First-principles data

Formula  Case  Functional  Remark  Result
wurtzite-structure BeO with 25% of its cation sites occupied by Zn  zero stress, single Be36Zn12O48 SQS, homogeneous polarization switching via the nonpolar h-BN-like phase  LDA  not checked against measurements  transition-state energy for polarization switching, relative to the initial polar state 290.6 meV per formula unit; energy offset of the reversed-polarization state from the starting state, without dopant migration 2.1 meV per formula unit
α-cristobalite SiO2(101) with a single-silanol density of 4.9 nm⁻²  band of the antisymmetric C-H stretch of CH3 bonded to O (2 modes per cell) at the reacting site after the step O-H* + Hf(MeCp)2Me(OMe) → O-Hf(MeCp)Me(OMe)* + MeCpH, cell area 1.6 nm²  PBEsol  the product may have lower forms  d_avg of the bonds involved in the stretching mode 1.105 Å
Mo(110), with half a layer of O in threefold hollows (2×1)  C atom (bonded to 3 H and N; one of 2 alike) of intact adsorbed SiH3(NMe2), coverage 0.89 per nm²  RPBE ΔSCF on r2SCAN+rVV10 geometries  its lab check passed, but had no case like this; at best metastable, as a reacted form is lower; the hole is probably overscreened in this small cell  C 1s core-level binding energy (CLBE, Fermi-level reference, aligned to one measured peak) 285.80 eV
polar orthorhombic Hf0.75Zr0.25O2 with Ti substituting for 6.25% of the cations  stress-free, single Hf23Zr7Ti2O64 special quasirandom structure, collective polarization reversal through the Pbcm intermediate with oxygen crossing the cation planes  HSE06 on r2SCAN+rVV10 geometries  -  theoretical band-gap energy (at the transition state) 4.73 eV
wurtzite AlN(0001) capacitor with short-circuited W(110) electrodes  8 cation planes thick, bcc W strained to fit the film, abrupt single-domain model, polarized from bottom to top, with one N vacancy in the outermost layer at the top interface, one per 42 Å², neutral cell, planes counted from the interface that the polarization points away from  r2SCAN+rVV10  not checked against measurements  polar cation–anion off-centring along the film normal in cation layer 1 0.60 Å; polar cation–anion off-centring along the film normal in cation layer 2 0.59 Å; polar cation–anion off-centring along the film normal in cation layer 3 0.60 Å; polar cation–anion off-centring along the film normal in cation layer 4 0.60 Å; polar cation–anion off-centring along the film normal in cation layer 5 0.60 Å; polar cation–anion off-centring along the film normal in cation layer 6 0.60 Å
a-InGaZnO (In:Ga:Zn = 4:2:3)  Zn atom (neighbours O at 1.94, 1.94 and 2.06 Å; H at 1.58 Å; nearest metal Zn at 2.87 Å; 1.58 Å from the defect) at interstitial H (charge -1; as H on metal; nearest metals Zn at 1.6 Å, In at 2.0 Å, Zn at 2.7 Å, Zn at 2.8 Å and Zn at 3.1 Å)  r2SCAN  such values missed their lab check; a learned potential made the glass; usually not the lowest form at this charge; includes a lasting rearrangement of the glass; the sign means little, as η is near 1  QCC C_Q for Zn-67 -15.4 MHz; electric field gradient asymmetry parameter 0.96
cubic Y2O3  Mn on Y's site, on the Y site with 6 O neighbours at a mean 2.28 Å, net spin 4 μB at charge 0 and 5 μB at charge -1  HSE06  -  (0/-1) CTL above the VBM 2.70 eV; (0/-1) CTL below the CBM 2.96 eV
a-InGaZnO (In:Ga:Zn = 10:1:1)  In atom (with a share of the trapped electrons; neighbours O at 2.06, 2.15, 2.30 and 2.40 Å; H at 1.75 Å; nearest metal Ga at 3.24 Å; 1.75 Å from the defect) at an O vacancy with one H 2.7 Å away (charge -1; as H on metal; the missing O was bonded to 3 In; the metals nearest to the vacant site are Ga at 1.6 Å, In at 2.1 Å, In at 2.1 Å, In at 2.2 Å and In at 3.9 Å)  r2SCAN  a learned potential made the glass; it may ionize in a larger cell; metals trap two of the electrons, and in HSE06 such forms are almost never as stable as charge +1  defect-induced increase in the s-electron population of the atom's sphere 0.11